Computed values

DD-RSH-CAM with spin-orbit coupling predicts that BaSn3O4 (P-62c) has a calculated band gap Eg of 3.0 eV. r2SCANh predicts that BaErAgS3 (C2/m) has a total (electronic + ionic) dielectric constant of 15. DFT-r2SCAN predicts that the (201) surface of α-BaZn2As2 (Pnma) has a surface energy of 0.7 J/m². DFT-r2SCAN predicts that CdSb2O6 (P-31m) has an interband spacing to the next-higher band at the electron band edge of 4.15 eV, a minimum VB1–VB2 splitting over states near the VBM of 0.05 eV, a mh* along the lightest direction of 1.85 m0, a maximum eigenvalue of the hole effective-mass tensor of 13.57 m0, an absolute VBM offset between spin channels of 0.00 eV and a VB1–VB2 splitting at the VBM of 0.32 eV. DFT-HSE06 gives Hg2SiS4 (I-42m) a calculated band gap Eg of 2.1 eV. DFT-r2SCAN gives MgCd4O5 (P3m1) a r2SCAN high-frequency relative permittivity of 6.17. DFT-r2SCAN predicts that Gd2Ni2Pb (Cmmm) has a largest local moment of 7.09 μ_B, a saturation magnetic polarisation Js of 0.00 T, an unsigned degree of spin polarisation at EF of 0.00 % and an E(lowest non-FM order) − E(FM) of -5 meV per magnetic atom. DFT-r2SCAN predicts that MgZr3N (Pm-3m) has a width of the energy window where the principal components of Re ε differ in sign of 0.00 eV, a chroma C* of 5, a lightness L* of 76, a red–green coordinate a* of -5, a b* color value (+ yellow, − blue) of -1 and a smallest principal value of ħω_p of 3.72 eV. DFT-r2SCAN gives Er2CuGa (P4/mmm) a ΔEf of -0.5 eV atom⁻¹. r2SCAN+rVV10 predicts that Cu2GeTeS2 (Cc) has a bulk modulus B of 73 GPa. r2SCAN+rVV10 gives Tl2Hg5Te8 (I-4m2) a bulk modulus B of 33 GPa. DFT-r2SCAN gives a (100)-oriented BaCaSn surface (Pnma) a surface energy of 0.6 J/m². DFT-r2SCAN gives Y2Hf3N4 (P-3m1) (species: N2) a reaction energy for N2 evolution of 7.67 eV per molecule and a relative mass loss Δm/m0 for the first N2 release step of 1.3 %. DFT-r2SCAN gives ScZr2N3 (Immm) a magnetization M of 0.0 μB per atom. DFT-r2SCAN gives a (0001)-oriented Ti3C2 surface (R-3m) a work function φ of 4.7 eV. DFT-r2SCAN gives Sc4SnS2 (R-3m) a ΔEf of -1.4 eV atom⁻¹. r2SCAN+rVV10 predicts that ZnHPO4·H2O (P1) has a bulk modulus B of 43 GPa. r2SCAN+U gives SrY2Cu2O6 (I4/mmm) a ΔEf of -2.5 eV atom⁻¹. DFT-r2SCAN predicts that Sc4N3 (R-3m) has an average volume per atom of 13 A^3/atom. HSE06 with independent particles gives MnSnF6 (R-3) an Abbe value based on the HSE06 electronic structure of 55.6, a HSE06 high-frequency dielectric constant in the independent-particle approximation of 1.97 and an absorption coefficient α at λ = 193 nm from the HSE06 band structure of 5.55 per μm. DFT-r2SCAN gives SrC2O2N2 (R3c) a magnetization M of 0.0 μB per atom. r2SCAN, with independent particles gives Sc8TiN6 (R-3) an imaginary refractive index k of the film at 365 nm of 0.90 and a film RI at 365 nm of 1.93. r2SCAN+rVV10 predicts that Sr(SeH)I (P63mc) has a ρ of 3.91 g/cm³, a decomposition energy (negative if stable) of 35 meV atom⁻¹ and a cohesion energy of 3.40 eV atom⁻¹. DFT-HSE06 gives HgCd2S3 (Imm2) (temperature: 300) a phonon thermal conductivity along c at 300 K from Boltzmann transport calculations with the HSE06 hybrid functional of 2.80 W m-1 K-1. BSE on r2SCAN predicts that SiS2 (P21/c) has a S K-edge linear dichroism of 0.39 Mb and a redshift of the first sulfur K-edge peak from the conduction band onset by the Bethe-Salpeter equation of 1.5 eV. r2SCAN+rVV10 gives a (101)-oriented LiInTe2 surface (I-42d) a surface energy of 0.5 J/m². DFT-r2SCAN gives YMn2Si2 (I4/mmm) a ρ of 5.36 g/cm³, a decomposition energy (negative if stable) of -49 meV atom⁻¹, a cohesion energy of 4.61 eV atom⁻¹ and a D(EF) of 0.38 per eV per atom. Measurements on YMn2Si2 (I4/mmm) find a density of 5.18 g/cm³ (ThCr2Si2 type, powder, 293 K, from lattice constants, neutron diffraction). DFT-r2SCAN predicts that a (001)-oriented TiAg3 surface (P4/nmm) has a surface energy of 1.0 J/m². DFT-r2SCAN gives a (001)-oriented Sr2Rh7P6 surface (P-421m) a surface energy of 1.2 J/m². r2SCAN+rVV10 predicts that a (001)-oriented Gd5S7 surface (C2/m) has a surface energy of 0.8 J/m². DFT (r2SCAN+U) predicts that In3VO6 (R-3) (start: r²SCAN+U) has a starting DFT+U (r2SCAN+U) gap for G0W0 of 0.29 eV. DFT-r2SCAN predicts that SrCa2Ir (Pnma) has a bulk modulus B of 35 GPa.